Computed values

amorphous InGaZnO4, O atom (bonded to 1 Ga and 2 Zn; 3.93 Å from the defect) at interstitial H (charge +1; as a hydroxyl; nearest metals Zn at 2.3 Å, Zn at 2.3 Å, Zn at 2.5 Å, In at 2.6 Å and Ga at 2.9 Å) by LAK on r2SCAN geometries (remark: such values missed their lab check; a learned potential made the glass; the sign means little, as η is near 1) → quadrupole coupling C_Q of ¹⁷O -2.85 MHz